bare CoSi2(111), ending in a Si-Co-Si trilayer, Br atom (in Br3Ti; bonded to Ti) of reacted TiBr4 (split into Br3Ti (on Co and Si) and Br (on Co and Si)), coverage 0.91 per nm² by r2SCAN+rVV10 (remark: other products may be lower) -> r(Br-Ti) 2.40 Å, height along the surface normal, measured from the adsorbate-free slab's topmost heavy atom 3.3 Å